cubic nickel platinum nitride (Ni₃PtN) (Pm3̄m, #221) was studied in DFT (PBEsol), where its ΔE_f equals 0.0 eV/atom.
NbRuCuAl (F-43m) was studied in r²SCAN-L, where its ΔE_f equals -0.3 eV/atom.